{"compound": "CaMgY2", "system": "(110)-oriented slab, slab thickness of about 8 Å, surface indexed in the ordered cell", "method": "DFT-PBEsol", "work function [eV]": 3.09}
{"compound": "Ba2OsH6", "space_group": "#225", "system": "(111)-oriented surface, film 9.2 angstroms in thickness", "method": "DFT-HSE06", "theoretical smallest direct gap [eV]": 2.401}
{"compound": "FeRh4AuGa2", "space_group": "#123", "system": "neutral Fe antisite on the Au site (Fe_Au), relative to the pure elements, supercell of 32 atoms", "method": "DFT-HSE06", "remark": "doubtful: it includes the strain energy of another functional's geometry", "formation energy [eV]": -1.60}
{"compound": "Sc3Rh", "space_group": "#62", "method": "HSE12s", "density of states within about 0.4 eV of the Fermi level [states/eV per atom]": 0.716}
{"compound": "Nb2Si3C5", "space_group": "#156", "system": "substitutional Sb impurity at the Si site (Sb_Si) (site 3 of 3), x_Sb = 16.7%", "method": "WC", "density of states within about 0.4 eV of the Fermi level [states/eV per atom]": 0.284}
{"compound": "Ba7BiSb2O2", "space_group": "#139", "method": "DFT-PBEsol", "density of states within about 0.4 eV of the Fermi level [states/eV per atom]": 0.483}
{"compound": "Ga4AlP3Sb2", "space_group": "#8", "method": "DFT-HSE06", "theoretical widest gap near the Fermi level [eV]": 1.201, "theoretical gap between filled and empty levels [eV]": 1.201}
{"compound": "LaNiCu2", "space_group": "#194", "method": "PET-OMat-S (machine-learned potential)", "elastic constant C44 [GPa]": 15.61, "Poisson's ratio (Hill average)": 0.379}
{"compound": "In5AlAs3Sb3", "space_group": "#156", "system": "neutral As vacancy (V_As) (site 2 of 3), supercell of 36 atoms", "method": "DFT-r2SCAN", "mean outward shift of the defect site's first shell of neighbours [Å]": -0.379, "largest shift of a host atom [Å]": 1.017}
{"compound": "Ga2Al2P3Sb", "space_group": "C2", "system": "neutral Sb-on-Al antisite, 32-atom cell", "method": "DFT-HSE06", "remark": "doubtful", "theoretical widest gap near the Fermi level [eV]": 0.517}
{"compound": "Ta2NbW3", "space_group": "#65", "method": "DFT-HSE06", "density of states within about 0.4 eV of the Fermi level [states/eV per atom]": 0.651}
{"compound": "Ba3Rh2O7", "space_group": "#139", "system": "neutral O vacancy (V_O) (site 2 of 3), relative to the pure elements, supercell of 24 atoms", "method": "DFT-r2SCAN", "formation energy [eV]": 3.07}
{"compound": "Al5InGa2Te4Se4", "space_group": "#6", "method": "r²SCAN+D3(BJ)", "volume [Å³/atom]": 28.3}
{"compound": "Ti6TaSiC4", "space_group": "#187", "system": "substitutional Sc impurity at the Ta site (Sc_Ta), 1 out of 4", "method": "r²SCAN+SOC", "density of states within about 0.4 eV of the Fermi level [states/eV per atom]": 0.425}
{"compound": "Sn4SbAs2", "space_group": "I-42m", "system": "In substituting for Sb, 1 in 5", "method": "DFT (LDA)", "substitution energy [eV]": -0.18}
{"compound": "Cd2ZnTe3", "space_group": "P1", "system": "neutral Cu interstitial, 36-atom cell, from the pure elements", "method": "DFT (LDA)", "remark": "doubtful: it includes the strain energy of another functional's geometry", "formation energy [eV]": 2.15}
{"compound": "Nb3Cu2", "space_group": "I4/mmm", "system": "(110) surface, 9.2 Å film", "method": "DFT-PBEsol", "density of states within about 0.2 eV of the Fermi level [states/eV per atom]": 0.769}
{"compound": "MgCd2S3", "space_group": "Cmc21", "system": "(010) surface, 10.6 Å film", "method": "optPBE-vdW", "remark": "doubtful: it includes the strain energy of another functional's geometry", "surface energy [J/m2]": 0.54}
{"compound": "KLiMnCl6", "space_group": "#149", "system": "(11-20)-oriented surface, film 9.3 angstroms in thickness", "method": "DFT-r2SCAN", "remark": "doubtful: the cell's symmetry or starting geometry may have kept it from a lower structure", "surface energy [J/m2]": 0.31}
{"compound": "rutile VO2", "system": "(101)-oriented surface, film 9.5 angstroms in thickness", "method": "DFT-HSE06", "remark": "doubtful: the cells may be in different spin or electronic states, so their differences needn't come from the stated change", "ionization potential [eV]": 5.81}
{"compound": "MgNiIn5", "space_group": "P4/mmm", "system": "Ca substituting for Mg, 1 in 4", "method": "DFT-r2SCAN", "substitution energy [eV]": -1.61}
{"compound": "Y6SiTe3S2", "space_group": "#12", "system": "(100)-oriented surface, film 10.0 angstroms in thickness", "method": "N12", "work function [eV]": 2.54}
{"compound": "Mg5In4Al", "space_group": "#123", "system": "(110)-oriented surface, film 8.9 angstroms in thickness", "method": "DFT-PBEsol", "density of states within about 0.2 eV of the Fermi level [states/eV per atom]": 0.457}
{"compound": "CaNiSi3", "space_group": "#107", "system": "(100)-oriented surface, film 8.1 angstroms in thickness", "method": "DFT-r2SCAN", "work function [eV]": 4.10}
{"compound": "MnCu2In", "space_group": "Fm-3m", "system": "(110) surface, 4.3 Å film", "method": "DFT-r2SCAN", "magnetic moment [μB/atom]": 1.12}
{"compound": "TaMn2B4", "space_group": "#71", "system": "substitutional P impurity at the B site (P_B) (3-fold site), 1 out of 20", "method": "DFT-PBEsol", "substitution energy [eV]": 2.56}
{"compound": "Pd3Zn2O8", "space_group": "#12", "system": "(110)-oriented surface, film 10.0 angstroms in thickness", "method": "HISS", "electron affinity [eV]": 5.76}
{"compound": "CaCo2B2N", "space_group": "#139", "method": "DFT-HSE06", "magnetic moment [μB/atom]": 0.21}
{"compound": "Zn3TaNb2F18", "space_group": "#71", "method": "DFT-r2SCAN", "formation energy [eV/atom]": -2.93}
{"compound": "Sn4SeS3Te4", "space_group": "#8", "method": "MACE-MPA-0 (machine-learned potential)", "remark": "doubtful: it includes the strain energy of another functional's geometry", "formation energy [eV/atom]": -0.19}
{"compound": "Al2Se3", "space_group": "#44", "system": "(110)-oriented surface, film 10.9 angstroms in thickness", "method": "DFT-r2SCAN", "electron affinity [eV]": 3.95}
{"compound": "Fe7Ni3", "space_group": "#12", "system": "(100)-oriented surface, film 12.6 angstroms in thickness", "method": "DFT-PBEsol", "surface energy [J/m2]": 2.75}